DFT results

We ran transition-state theory on ωB97M-V//r2SCAN+rVV10 on tetrakis(dimethylamido)hafnium adsorbed on amorphous SiO₂ with a methylated surface, used as a model of SiOCH, having 2.8 Si-CH₃ and 1.4 OH per square nanometer (surface cell area 1.45 nm², p = 10 Pa) (remark: not checked against measurements; one patch of a glass that a learned potential made; the slab may have a lower form) and found that its log10 θ_mol,eq (fractional, non-reactive) at 250 °C is -6.5.
When the gas-phase ion-pair formation e⁻ + Sb(iPr)Cl2 → Sb(iPr)Cl⁺ + Cl⁻ + e⁻ is calculated with B2GP-PLYP-D3(BJ)//ωB97X-D3(BJ) (remark: not checked against measurements), the thermochemical threshold E_th(0 K) is 7.62 eV.
We ran RPBE//rev-vdW-DF2 on the reaction 1/2 [RuF5]2(g) + 5 Al(CH3)3(g) → Ru(s) + 5 Al(CH3)2F(g) + 5 CH3(g) (remark: this method missed its lab check, putting depositions too far uphill) and found that its ZPE-uncorrected reaction energy (electronic energies only) is -2.01 eV, its reaction free energy at 200 °C with each gas at 1 bar is -5.64 eV, its reaction free energy at 300 °C with each gas at 1 bar is -6.30 eV and its reaction free energy at 400 °C with each gas at 1 bar is -6.96 eV.
We ran PBEsol on r2SCAN geometries on Ag substituting for Ta in amorphous Ta₄N (averaged over sites) (remark: not checked against measurements; a learned potential made the glass) and found that its ΔE_sub, reference: bulk Ag, bulk Ta is 1.72 eV.
When the gas-phase dissociative electron attachment e⁻ + VO(OMe)3 → VO(OMe)2⁻ + OCH3 is calculated with PBE0-D3(BJ)//ωB97X-D3(BJ) (remark: not checked against measurements), the thermochemical threshold E_th(0 K) is 2.26 eV.
We ran transition-state theory on ωB97M-V//r2SCAN+rVV10 on the reaction Si-H* + HfCl4 → Si-Cl* + HfHCl3 on Si-H/NH-terminated β-Si₃N₄(0001) (6.0 and 6.0 nm⁻², respectively) (surface cell area 1.50 nm², p = 10 Pa) (remark: r2SCAN+rVV10 missed its lab check on sticking probabilities) and found that its Arrhenius activation energy referenced to the adsorbed state at 250 °C is 1.62 eV, its base-10 logarithm of the unimolecular rate constant from the adsorbed state in s⁻¹ at 250 °C is -4.3, its log k_b (base 10, backward reaction, s⁻¹) at 250 °C is 4.0 and its decadic logarithm of the reaction probability per incident molecule at 250 °C is -14.5.
When an O atom (bonded to 2 In, 1 Ga and 1 Zn at 1.89 to 2.25 Å) in amorphous InGaZnO4 (cooled at 3 K/ps) (defect-free, quenched sample 8) is calculated with LAK on r2SCAN geometries (remark: such values missed their lab check; a learned potential made the glass), the NQCC C_Q for ¹⁷O is 1.54 MHz.
We ran r2SCAN+rVV10 on an unsupported c-ZrO₂(111) film (P4̄3m, 5 cation layers) (45 Å² surface cell, 2 × (one O swapped for 2 F) on each of the top and bottom faces) (remark: not checked against measurements; the film left that phase as it relaxed, and what it became depends on the search) and found that its average bond distance in metal layer 1 counting inward from the surface (mean of top and bottom) is 2.086 Å, its average bond distance in metal layer 2 counting inward from the surface (mean of top and bottom) is 2.139 Å and its average bond distance in metal layer 3 counting inward from the surface (mean of top and bottom) is 2.144 Å.
When the reaction CH3F* → CH3* + F* on Al/Co-terminated CoAl(110) is calculated with r2SCAN+rVV10//rev-vdW-DF2 (remark: the same calculation in rev-vdW-DF2 missed its lab check; the energy of spin polarization is rev-vdW-DF2's; the slab's lower magnetic state isn't used), the forward barrier E_a,fwd, referenced to the adsorbed reactant is 1.01 eV and the apparent activation energy relative to the gas-phase reactant is 0.77 eV.
We ran r2SCAN+rVV10 on the band of the wag of NH2 bonded to Si (mixed with the Si-N stretch of NH2 bonded to Si; 3 modes per cell) at the reacting site before the step N-H* + SiMe3(NMe2) → N-SiMe3* + HNMe2 on Si(100)-(2×1) with coadsorbed NH₂ and H (one pair per dimer, all NH₂ along one edge of the dimer row) (1.2 nm² supercell) (remark: less sure, as it couples to atoms that were held) and found that its position of the band's lowest-lying mode in the harmonic approximation is 525 cm^-1 and its highest harmonic normal-mode frequency within the band is 543 cm^-1.
When gaseous ZrF(OH)3 (name: fluorotrihydroxozirconium) is calculated with r2SCAN-D4//ωB97X-D3(BJ) (remark: not checked against measurements), the IE_v is 10.63 eV and the IP_ad is 10.40 eV.
When electron-impact cracking of TeHBr gas to TeBr⁺ + H + 2e⁻ is calculated with PBE0-D3(BJ)//ωB97X-D3(BJ) (remark: not checked against measurements), the thermochemical threshold E_th(0 K) is 11.12 eV.